DFT results

C₁₂H₉BrN₂ (P1̄, triclinic) by r2SCAN+SOC -> valence spin splitting 0.00 meV, valence spin splitting coefficient α 0.00 eV Å, conduction spin splitting 0.00 meV, conduction spin splitting coefficient α 0.00 eV Å
cubic La₂O₃ (Ia3̄, cubic) by r2SCAN+SOC -> valence spin splitting 0.00 meV, valence spin splitting coefficient α 0.00 eV Å, conduction spin splitting 0.00 meV, conduction spin splitting coefficient α 0.00 eV Å
beta-NH₄LiSO₄ (Pna2₁, orthorhombic) by r2SCAN+SOC -> valence spin splitting 0.00 meV, conduction spin splitting 0.00 meV
Pb₅Ge₃O₁₁ (P3, trigonal) by r2SCAN+SOC -> valence spin splitting 0.00 meV, conduction spin splitting 64 meV, conduction spin splitting coefficient α 0.38 eV Å
Na₄Au₂SbP (Amm2, orthorhombic) by r2SCAN+SOC -> valence spin splitting 0.00 meV, valence spin splitting coefficient α 0.06 eV Å, conduction spin splitting 14 meV, conduction spin splitting coefficient α 0.52 eV Å
LuAM (Lu₄Al₂O₉) by r2SCAN+SOC -> valence spin splitting 0.00 meV, valence spin splitting coefficient α 0.00 eV Å, conduction spin splitting 0.00 meV, conduction spin splitting coefficient α 0.00 eV Å
NaLi₂RhCl₆ (R3, rhombohedral) by r2SCAN+SOC -> valence spin splitting 7 meV, valence spin splitting coefficient α 0.06 eV Å, conduction spin splitting 2 meV
CaGaB₃O₇ (Cmme, orthorhombic) by r2SCAN+SOC -> valence spin splitting 0.00 meV, valence spin splitting coefficient α 0.00 eV Å, conduction spin splitting 0.00 meV, conduction spin splitting coefficient α 0.00 eV Å